We ran ωB97X-D3(BJ) on gaseous Y(NH2)(OEt)2 (name: amidodiethoxoyttrium) and found that its Hirshfeld atomic charge of Y is 0.94 e, its amido ligand charge (Hirshfeld) is -0.30 e and its Hirshfeld charge on each OC2H5 ligand is -0.32 e.
We ran ωB97X-D3(BJ) on gaseous Y(vinyl)3⁺ (doublet, rearranged, cation of: trivinylyttrium) and found that its Hirshfeld atomic charge of Y is 0.92 e and its Hirshfeld spin density on Y is 0.28.
We ran ωB97X-D3(BJ) on gaseous YCl2(NEt2) (name: dichloro(diethylamido)yttrium) and found that its Hirshfeld atomic charge of Y is 0.68 e, its Hirshfeld charge q(Cl) per atom is -0.34 e and its net Hirshfeld charge on the diethylamide ligand is 0.00 e.